Calculated properties

## Fr2AgBiBr6 (francium silver bismuth bromide) [No. 225]
HSEsol results
E_form: -1.2 eV/atom

## Co-Ru compound CoRu3 [No. 166]
r²SCAN results
remark: the magnetic order is undecided
net spin moment: 0.5 μB per atom

## Be3Zn3P4 (beryllium zinc phosphide) [No. 6]
r2SCAN, harmonic results
softest optical mode frequency at the Γ point (r2SCAN, negative for an unstable mode): 53 cm-1
highest Γ-point phonon frequency without LO-TO splitting (r2SCAN): 572 cm-1
r2SCAN frequency of the softest cell-doubling mode (imaginary shown as negative): 38 cm-1
largest-magnitude imaginary frequency in the r2SCAN phonon spectrum (shown as negative, 0 if none): 0 cm-1
highest r2SCAN phonon frequency: 591 cm-1
phonon DOS centroid (r2SCAN): 270 cm-1

## ScInO3 (scandium indium oxide) [No. 161]
r²SCAN results
E_form: -2.8 eV/atom

## FeN (iron nitride) [No. 131]
r²SCAN results
E_form: 0.1 eV/atom

## Ga2IrO6 [P312], (2-1-12) surface
r²SCAN results
workfunction: 7.0 eV

## ThCo4Si (thorium cobalt silicide) [No. 187]
r²SCAN results
remark: the magnetic order is undecided
net spin moment: 0.7 μB per atom

## Li2Cu2O3 (lithium copper oxide) [No. 5]
r2SCAN+U results
volumetric mass density: 4.66 g/cm³
decomposition energy ΔEd (compound minus competing phases): 42 meV per atom
DOS at the Fermi level: 0.05 per eV per atom

## Ga2MoO6 (gallium molybdenum oxide) [No. 60]
r²SCAN results
volumetric mass density: 5.86 g/cm³
decomposition energy ΔEd (compound minus competing phases): 51 meV per atom
E_coh: 5.18 eV/atom

## CsRbSc6In6(NO2)2F40 [P-1]
HSE06 results
calculated band gap: 5.6 eV

## Co-Pt-Zn compound Co4PtZn4 [No. 139]
r²SCAN results
cell volume per atom: 13 Å^3/atom

## Ga3Ge2 (gallium germanide) [No. 12]
r²SCAN results
net spin moment: 0.0 μB per atom